Computed values

clean Ru(10-10) surface, reaction HfCl4 → HfCl3* + Cl* at a full inhibitor layer of (dimethylamino)trimethylsilane (bound by SiMe3(NMe2) → SiC5H14N* + ½ H2; 2.2 per nm²), 0.92 nm² cell
functional: optB88-vdW//r²SCAN+rVV10
remark: not checked against measurements; its electronic state is in doubt; r2SCAN+rVV10's magnetism here may be an artefact; the top may be a constrained point on the way into the layer
transition-state level, with the zero of energy at the separated reactants: -0.48 eV
change in transition-state energy due to the inhibitor (inhibited − uninhibited, most favorable site on each): 3.12 eV

clean Cu(111) surface, reaction C2H2N3* + H2O → triazole + OH* at a full inhibitor layer of 1,2,4-triazole (bound by triazole → C2H2N3* + ½ H2; 5.4 per nm²), 1.48 nm² cell
functional: RPBE//r²SCAN+rVV10
remark: r2SCAN+rVV10 missed its lab check on layers' densities and losses; from a constrained structure, not a true saddle
transition-state level, with the zero of energy at the separated reactants: 0.72 eV

pristine (100) surface of TiN, reaction [C4H7O2]* + Mo(CO)6 → [C4H7O2]Mo(CO)5* + CO at a full inhibitor layer of butanoic acid (bound by nPrCOOH → C4H7O2* + ½ H2; 5.6 per nm²), 1.78 nm² cell
functional: optB88-vdW//r²SCAN+rVV10
remark: not checked against measurements; from a constrained structure, not a true saddle
transition-state level, with the zero of energy at the separated reactants: 5.71 eV
activation barrier from the adsorbed state: 6.32 eV

amorphous HfO2 with 6.7 OH per nm², reaction O-[C3H9Si]* + InMe3 → O-InMe2* + [C3H9Si]Me (InMe3 = trimethylindium) at a full inhibitor layer of (dimethylamino)trimethylsilane (bound by SiMe3(NMe2) + H* → SiC3H9* + C2H7N; 2.5 per nm²), 1.19 nm² cell
functional: ωB97M-V//r²SCAN+rVV10
remark: not checked against measurements; from a constrained structure, not a true saddle; one patch of a glass that a learned potential made
transition-state level, with the zero of energy at the separated reactants: 0.84 eV
activation barrier from the adsorbed state: 1.73 eV

a-SiO2 with a surface OH coverage of 4.1 per nm², reaction AlHMe2 → AlC2H6* + H* (AlHMe2 = hydridodimethylaluminium) at a full inhibitor layer of (dimethylamino)trimethylsilane (bound by SiMe3(NMe2) + H* → SiC3H9* + C2H7N; 2.8 per nm²), less one molecule per cell,, 1.45 nm² cell
functional: optB88-vdW//r²SCAN+rVV10
remark: not checked against measurements; one patch of a glass that a learned potential made; the slab has a lower form
transition-state level, with the zero of energy at the separated reactants: -0.37 eV
activation barrier from the adsorbed state: 0.64 eV
change in transition-state energy due to the inhibitor (inhibited − uninhibited, most favorable site on each): -0.18 eV
reaction energy from the separated reactants to the adsorbed products: -1.44 eV

clean W(110) surface, reaction [C4H9S]* + Mo(cht)(CO)3 → [C4H9S]Mo(cht)(CO)2* + CO (Mo(cht)(CO)3 = tricarbonyl(cycloheptatriene)molybdenum) at a full inhibitor layer of butanethiol (bound by BuSH → C4H9S* + ½ H2; 6.1 per nm²), 1.48 nm² cell
functional: optB88-vdW//r²SCAN+rVV10
remark: not checked against measurements; from a constrained structure, not a true saddle
transition-state level, with the zero of energy at the separated reactants: 7.65 eV